compound; space group; theory; DOS near EF (about ±0.2 eV) [states/eV per atom]
Zr3NbC4; Pm-3m, #221; optB88-vdW; 0.232